rSCAN predicts that intermetallic NbPd12Sn3 in P4/mmm, no. 123 has a density of states within about 0.4 eV of the Fermi level of 0.357 states/eV per atom. HSE06 gives the neutral silicon vacancy in Co4Zr3Ge2Si2 in Immm, no. 71 (supercell of 33 atoms) a density of states within about 0.4 eV of the Fermi level of 0.438 states/eV per atom. HSE06 gives intermetallic Mn3Fe4 in R3, no. 146 a density of states within about 0.4 eV of the Fermi level of 0.372 states/eV per atom, a spin polarisation near the Fermi level of -26.43 % and a largest spin moment on one atom of 4.088 μB. r²SCAN+rVV10 predicts that hafnium cobalt silicide (HfCoSi) in Pnma, no. 62 has a density of states within about 0.4 eV of the Fermi level of 0.638 states/eV per atom. PBEsol gives intermetallic PdNi2Au3Sn6 in P-3m1, no. 164 a density of states within about 0.4 eV of the Fermi level of 0.424 states/eV per atom, a shear modulus (Hill average) of 34.72 GPa, a Young's modulus (Hill average) of 94.32 GPa, an elastic constant C11 of 142.5 GPa, an elastic constant C12 of 98.90 GPa and an elastic constant C13 of 86.05 GPa. WC gives intermetallic Ca2LaCu in P4mm, no. 99 a density of states within about 0.4 eV of the Fermi level of 1.141 states/eV per atom. BLYP gives Mn substituting for Mo in V2MoCr in Fm-3m (1 in 8) a density of states within about 0.4 eV of the Fermi level of 0.899 states/eV per atom. r2SCAN predicts that nickel incorporated on the iridium sublattice in intermetallic SrIr2Zn in R-3m, no. 166 (substitution level 1/16) has a density of states within about 0.4 eV of the Fermi level of 0.618 states/eV per atom. r2SCAN predicts that intermetallic Ta4ScV7 in Cmm2, no. 35 (two dopants in close proximity) (remark: doubtful: the average over energy may be far from the value at the Fermi level itself, and can even change the other way) has a density of states within about 0.4 eV of the Fermi level of 1.295 states/eV per atom. r2SCAN predicts that silver incorporated on the copper sublattice in intermetallic IrCu2 in P-3m1, no. 164 (substitution level 1/18) has a density of states within about 0.4 eV of the Fermi level of 0.640 states/eV per atom. rMS-RPBEl predicts that manganese boride (Mn2B) in I4/mcm, no. 140 has a density of states within about 0.4 eV of the Fermi level of 0.943 states/eV per atom. PBEsol gives a neutral chromium antisite on the tantalum site (site 1 of 2) in titanium chromium tantalum carbide (Ti2CrTa3C6) in C2/m, no. 12 (supercell of 24 atoms) a density of states within about 0.4 eV of the Fermi level of 0.397 states/eV per atom, a spin polarisation near the Fermi level of 19.09 %, a net spin moment of the cell of 4.957 μB and a largest spin moment on one atom of 1.644 μB. PBEsol gives hafnium incorporated on the tungsten sublattice (site 1 of 2) in tantalum tungsten molybdenum phosphide (TaW2MoP4) in P3m1, no. 156 (substitution level 1/8) a density of states within about 0.4 eV of the Fermi level of 0.382 states/eV per atom. r²SCAN+SOC predicts that bismuth incorporated on the niobium sublattice in intermetallic NbRu2Al in Fm-3m, no. 225 (12.5% Bi doping) has a density of states within about 0.4 eV of the Fermi level of 0.068 states/eV per atom. LAK gives intermetallic In2ScPd3 in P4/mmm, no. 123 a density of states within about 0.4 eV of the Fermi level of 0.415 states/eV per atom. SOGGA predicts that Sc substituting for Y in Y3Ni2AuIn3 in P31m (1 in 9) has a density of states within about 0.4 eV of the Fermi level of 0.621 states/eV per atom.